DFT results

Within PET-MAD-S 1.6 (machine-learned potential), KHgTlTe (space group F-43m) is found to have a lowest ω_opt(Γ) (< 0 if imaginary) of 34.05 cm^-1.
SrIrNiSb₂ (space group P4/nmm) was studied in SevenNet-l3i5 (machine-learned potential), where its lowest ω_opt(Γ) (< 0 if imaginary) equals -35.46 cm^-1.